First-principles data

Compound & Space group & System & Method & Remark & Result \\
\hline
ZnTe (F-43m) with Ga on 6.25% of the Zn sites (1.1×10²¹ cm⁻³) & - & periodic array of neutral dopants, at the undoped r2SCAN+rVV10 lattice, no spin-orbit coupling & HSE06 on r²SCAN geometries & not checked against measurements; its carriers are neither clearly free nor bound & mean energy of the minority-spin Ga s level in the conduction band (above the valence band edge) 2.42 eV; bottom of the minority-spin Ga s level in the conduction band (above the valence band edge) 2.26 eV; top of the minority-spin Ga s level in the conduction band (above the valence band edge) 2.48 eV; filling of the minority-spin Ga s level in the conduction band 0.0 %; share on Ga of the minority-spin Ga s level in the conduction band 32 % \\
amorphous In-Ga-Zn oxide (In:Ga:Zn = 1:3:6) & - & O atom (neighbours Ga at 1.89 Å (which has 3 O), Zn at 1.96 Å (4 O), Zn at 2.10 Å (4 O), In at 2.20 Å (5 O); H at 2.17 Å; 1.71 Å from the defect) at an O vacancy holding one H (charge 0; as H on metal; the missing O was bonded to 1 In, 2 Ga and 1 Zn; nearest metals Zn at 1.7 Å, Ga at 1.9 Å, Ga at 2.3 Å, In at 2.7 Å and Ga at 3.2 Å) & HSE06 on r²SCAN geometries & not checked against measurements; a learned potential made the glass; it may ionize in a larger cell; this form is never the stable one in HSE06 & ¹⁷O a_iso -85.0 MHz; smallest-magnitude principal component of the oxygen-17 hyperfine interaction -71.0 MHz; ¹⁷O HFC tensor principal value of intermediate magnitude -72.0 MHz; ¹⁷O HFC tensor principal value of greatest magnitude -111 MHz \\
Al3 Ta1 & I4/mmm & D022 structure, under a constant hydrostatic pressure of 4 GPa, in shear on (001) along [010], other stresses relaxed, stress and strain counted from the hydrostatic state & r2SCAN meta-GGA & - & bond distance r_Ta–Al (bond with the largest elongation, shear strain 17.5%) 3.189 angstrom; bond distance r_Ta–Al (bond with the largest elongation, shear strain 21%) 3.278 angstrom \\
OH-terminated α-cristobalite SiO2(101) with 4.9 single Si-OH groups per nm² & - & those unreacted O-H bonds that were held in place (5 per cell) around the step O-MoCl4* + SiH4 → O-MoHCl3* + SiH3Cl (earlier: MoCl5 binds at O-H and loses Cl as HCl), 1.6 nm² cell & finite-field PBEsol & not checked against measurements; the product may have lower forms; each bond is taken as a local mode & summed IR stretch intensity (after the step, E ⊥ surface) 57 km/mol \\
TaN & Fm-3m & free-standing 1.02 nm diameter [110] nanowire, 24 atoms per repeat, as Ta12N12 & RPBE on rescaled r²SCAN geometries & not checked against measurements & formation energy per atom relative to the parent bulk crystal at 0 K 0.342 eV atom⁻¹; excess energy per unit nominal surface area at 0 K 1.29 J m-2 \\
SiO2/strained-Si0.75Ge0.25(001) (in-plane lattice constant of Si) & - & Ge atom (bonded to 3 Si at 2.42 to 2.59 Å and 1 Ge at 2.43 Å; 3.6 Å from the defect's centre; 6.5 Å into the Si0.75Ge0.25 from the other interface) at a Si vacancy (charge -1; spin moment 1 μB; 8.9 Å into the Si0.75Ge0.25 from the interface) in a stack & r²SCAN ΔSCF on HSE06 geometries & atoms' shifts narrowly missed their lab check; one small model of the interface; the alloy is an ordered stand-in; the mean of any spin-split line & Ge 2p core-level shift relative to the mean binding energy inside defect-free Si0.75Ge0.25 -0.50 eV \\
amorphous In-Ga-Zn oxide (In:Ga:Zn = 2:3:1) & - & In atom (bonded to 6 O; 3.89 Å from the defect) at an O vacancy holding one H (charge +1; as H on metal; the missing O was bonded to 1 In, 2 Ga and 1 Zn; nearest metals Ga at 1.8 Å, Zn at 2.2 Å, In at 2.4 Å, Ga at 3.1 Å and Zn at 3.5 Å) & r2SCAN meta-GGA & such values missed their lab check, which had only other elements; a learned potential made the glass; includes a lasting rearrangement of the glass & quadrupole coupling constant C_Q of ¹¹⁵In 210 MHz; ηQ 0.36 \\
a-InGaZnO4 terminated by OH at an areal density of 6.9 nm⁻² & - & band of the Ga-O stretch of O bonded to Ga and Si (mixed with the Si-O stretch of O bonded to Ga and Si; 2 modes per cell) at the reacting site after the step O-H* + O-SiH2(NHtBu)* → (O)2SiH2* + tBuNH2 (earlier: SiH2(NHtBu)2 binds at O-H and loses NHtBu as tBuNH2), 1.2 nm² cell & rev-vdW-DF2 & one small patch, and a learned potential made the glass; the product may have lower forms & d_avg of the bonds involved in the stretching mode 1.811 angstrom \\
alpha-Al2O3 & R-3c & Nb replacing Al, charge +1, spin 1/2, about C1 symmetry & PBEsol on HSE06 geometries & - & total spin population on the Al atoms 0.03 electrons; total spin population on the Nb atoms 0.73 electrons; total spin population on the O atoms 0.24 electrons \\
Rh(210) surface & Fm-3m & unreconstructed, vicinal to (110) & RPBE on rescaled PBEsol geometries & not checked against measurements & specific surface energy 2.28 J m-2 \\
In-Ga-Zn oxide (amorphous, 2:1:1 metal atomic ratio) & - & O atom (bonded to 1 In and 2 Ga; 3.16 Å from the defect) at an O vacancy holding one H (charge -1; as H on metal; the missing O was bonded to 3 In and 1 Zn; nearest metals Zn at 1.7 Å, In at 1.9 Å, In at 2.0 Å, In at 2.4 Å and Ga at 3.7 Å) & r2SCAN meta-GGA & not checked against measurements; a learned potential made the glass; it may ionize in a larger cell; metals trap two of the electrons, and in HSE06 such forms are almost never as stable as charge +1; without the cell's charged background, about 0.2 eV higher per unit of positive charge; with the core hole its sign may differ & ΔEB(O 1s, initial state) with respect to the pristine-film O average -0.32 eV; O 1s binding energy shift in the initial-state approximation, relative to the same atom without the defect -0.21 eV \\
rutile-phase GeO2 (space group P42/mnm) with 6.25% of the Ge atoms replaced by Ce (2.2×10²¹ cm⁻³) & - & periodic array of neutral dopants, at the undoped r2SCAN lattice, site symmetry mmm, no spin-orbit coupling & TASK on r²SCAN geometries & not checked against measurements; another form is close in energy, and other methods may prefer it & calculated mean energy of the Ce f level in the gap (above the valence band edge) 3.20 eV; calculated bottom of the Ce f level in the gap (above the valence band edge) 2.98 eV; calculated top of the Ce f level in the gap (above the valence band edge) 3.36 eV; filling of the Ce f level in the gap 0.0 %; share on Ce of the Ce f level in the gap 98 % \\
inward diffusion of C at the TiN(100) surface & - & 1.4 C atoms/nm², from its most stable site on the surface to that up to 2.15 Å deep & RPBE + harmonic transition-state theory on rescaled rev-vdW-DF2 geometries and vibrations & not checked against measurements; run without spin, though it may be magnetic & log₁₀(k/s⁻¹) at 200 °C 12.3; log₁₀(k/s⁻¹) at 300 °C 12.4; log₁₀(k/s⁻¹) at 400 °C 12.4 \\
h-BN & P63/mmc & antisite N on the B sublattice complexed with C replacing B, at the measured lattice, charge -1, atom: N with 2 N at 1.45 to 1.46 Å, part of the defect & PBEsol ΔSCF on r²SCAN geometries & such values missed their lab check & ΔBE(N 1s) vs. defect-free bulk -1.82 eV \\
Ni2Si & Pnma & Co2Si-type structure, axes b < a < c, in shear on (010) along [001], other stresses relaxed & r2SCAN meta-GGA & - & ε⊥ (normal to the slip plane) at shear strain γ = 21% 4.4 %; ε⊥ (normal to the slip plane) at shear strain γ = 24.5% 5.6 % \\
aminated m-HfO2(001) surface with bridging NH2 and bridging OH coverages of 3.8 and 3.8 nm⁻², respectively & - & surface N atom (bonded to 3 H and Hf; 1.0 Å above the adsorbate-free surface's top heavy atom) beside reacted HF (split into F (on Hf) and H (on N)), coverage 0.95 per nm² & PBEsol ΔSCF on r²SCAN+rVV10 geometries & its lab check passed, but had no case like this; the surface is metastable, as it has a lower form; other products may be lower & N 1s BE (vs. E_vac of the adsorbate-free surface, one-point calibration to experiment) 405.05 eV \\
4H-SiC & - & Tc replacing Si, 4H polytype, charge 0, spin 1/2, on the quasi-cubic site of Si, about C1 symmetry, nucleus: Si with 4 C at 1.88 to 1.90 Å, 3.04 Å from the atom with the most spin & PBEsol on HSE06 geometries & the isotropic part lacks core polarization & ²⁹Si isotropic hf coupling (Axx + Ayy + Azz)/3 -26.6 MHz; anisotropic ²⁹Si hyperfine constant b (A∥ = a + 2b) -2.20 MHz \\
gas-phase ion-pair formation e⁻ + MnCp(CO)(CNMe) → MnCp(CNMe)⁻ + CO⁺ + e⁻ & - & CNMe: methyl isocyanide & PBE0-D3(BJ)//ωB97X-D3(BJ) & not checked against measurements; a ground state's spin is unsure & minimum energy thermochemically required for the reaction at 0 K 14.69 eV \\
amorphous Si3N4 with 4.3 NH2 and 4.3 NH per nm² & - & etch step (*N)2(*NH)Si(NH2) + HF(g) + H2O(g) → (*N)2(*NH)SiF + H2O(g) + NH3(g) (HF replacing NH2, with H2O as the proton's relay), at the Si that starts bonded to N at 1.71, N at 1.71, N at 1.81 and N at 1.85 Å, whose 1.71 Å bond breaks, 1.16 nm² cell & HSE06-D3(BJ)//r²SCAN+rVV10 & one patch of a glass that a learned potential made; one site of one small amorphous model; the surface is metastable, as it has a lower form & calculated HOMO–LUMO gap of the thin slab before the step, including surface states 4.34 eV; vacuum-aligned HOMO level of the starting slab -5.17 eV; vacuum-referenced lowest unoccupied eigenvalue of the slab prior to the step -0.83 eV \\
cassiterite (SnO2) & - & Cr replacing Sn, net spin 1 μB at charge +1 and 2 μB at charge 0 & r2SCAN meta-GGA & the spin is unsure; such energies were too low in their lab check & vertical PL energy, conduction band electron captured by the defect at q = +1 0.91 eV; vertical excitation energy from the VBM to the defect level, initial charge state +1 0.87 eV \\
Mn substituting for W next to O substituting for Se in free-standing single-layer 2H-WSe2 & - & - & HSE06 hybrid DFT & such sites, shapes and spins missed their lab check & nearest-neighbor distance of the Mn atom (to O) in the -2 charge state 2.13 angstrom; Mn Bader charge, charge state -2 1.17 e; nearest-neighbor distance of the O atom (to W) in the -2 charge state 1.99 angstrom; O Bader charge, charge state -2 -1.18 e \\
hexagonal GaN & - & La replacing Ga, charge +1, 1 unpaired electron & HSE06 hybrid DFT & rough, as its electronic state depends on the k-points & on-site force constant of La along the softest direction 14.5 eV/Å²; on-site IFC of La (intermediate axis) 15.3 eV/Å²; on-site force constant of La along the stiffest direction 17.7 eV/Å² \\
amorphous gallium zinc oxide with an atomic Ga:Zn ratio of 1:5 & - & O atom (bonded to 4 Zn at 1.94 to 2.06 Å) (the lower in coupling of 2 such), defect-free, quenched sample 4 & r²SCAN with semicore states & such values missed their lab check; a learned potential made the glass; the sign means little, as η is near 1 & ¹⁷O C_Q -2.92 MHz \\
amorphous In-Ga-Zn oxide (In:Ga:Zn = 2:1:3) & - & O atom (bonded to 1 In, 1 Ga and 2 Zn; to 1 In, 1 Ga and 3 Zn without the defect; 3.08 Å from the defect) at interstitial H (charge -1; as a hydroxyl; nearest metals Zn at 2.5 Å, In at 2.7 Å, Zn at 2.7 Å, Zn at 2.8 Å and In at 3.1 Å) & LAK on r²SCAN geometries & such values missed their lab check; a learned potential made the glass; metals trap two of the electrons, and in HSE06 such forms are almost never as stable as charge +1; includes a lasting rearrangement of the glass & ¹⁷O C_Q 2.25 MHz \\